Calculated properties

[r2SCAN] cubic AlPtHfLi in F-43m: formation energy = -0.9 eV per atom
[r2SCAN+rVV10] Ca2As in I4/mmm: formation energy = -1.1 eV per atom
[r2SCAN] orthorhombic BaSiO4H2 in Fdd2: formation energy = -2.4 eV per atom
[r2SCAN+rVV10] hexagonal Zn2Ca2P2Te in P63/mmc: formation energy = -1.1 eV per atom
[r2SCAN+U] monoclinic V3O7 in P21/m: formation energy = -2.3 eV per atom [lab value: V3O7 (C2/c): formation enthalpy = -2327.9 kJ/mol (298 K)]
[r2SCAN] CsNa5S3 in P-3m1: formation energy = -1.2 eV per atom
[r2SCAN] Li2MgC in Fm-3m: formation energy = 0.6 eV per atom
[r2SCAN+rVV10] orthorhombic GaZnAsTe in Pmn21: formation energy = -0.4 eV per atom
[r2SCAN] tetragonal IrFe2P in I-4: formation energy = -0.2 eV per atom
[r2SCAN] hexagonal Ta3C2 in P63/mmc: formation energy = -0.7 eV per atom
[r2SCAN+U] tetragonal MoPdKF6 in P4/nmm: formation energy = -2.4 eV per atom
[r2SCAN] rhombohedral InMnNaS3 in R3m: formation energy = -1.1 eV per atom
[r2SCAN] tetragonal CuCa2KO2Cl3 in P4/nmm: formation energy = -2.3 eV per atom
[r2SCAN] tetragonal BiTlF4 in I41/amd: formation energy = -2.3 eV per atom
[PBE] cubic AlCoVHf in F-43m: formation energy = -0.3 eV per atom
[r2SCAN] KSrAlH6 in F-43m: formation energy = -0.4 eV per atom
[r2SCAN+rVV10] cubic CaCsI3: formation energy = -1.8 eV per atom
[PBE] orthorhombic PtNa2S2 in Cmc21: formation energy = -0.9 eV per atom
[r2SCAN+rVV10] orthorhombic Sr2KCsCl6 in Immm: formation energy = -2.7 eV per atom
[r2SCAN+D4] triclinic AlSb2Te2Br5 in P-1: formation energy = -0.7 eV per atom
[r2SCAN] tetragonal HfTlCsO3 in I4mm: formation energy = -2.5 eV per atom
[HSEsol] cubic LaOBr in P213: formation energy = -3.1 eV per atom
[PBE] tetragonal Fe2KF7 in I4/mmm: formation energy = -2.3 eV per atom
[PBE] PbTeS11 in P1: formation energy = 0.0 eV per atom
[r2SCAN] orthorhombic PaInF6 in Cmme: formation energy = -3.5 eV per atom
[PBE] tetragonal SnUP2 in P4/nmm: formation energy = -0.4 eV per atom
[r2SCAN+rVV10] CsAg3S2 in P-3m1: formation energy = -0.5 eV per atom
[r2SCANh] rhombohedral PbBaSe2 in R-3m: formation energy = -1.5 eV per atom
[PBE] hexagonal HgPdSm in P-62m: formation energy = -0.7 eV per atom
[r2SCAN] chalcopyrite AlCuS2: formation energy = -1.0 eV per atom
[r2SCAN+U] tetragonal MnNiLa2O6 in I4/m: formation energy = -2.8 eV per atom
[r2SCAN] orthorhombic Ni2CoTi in Cmcm: formation energy = -0.3 eV per atom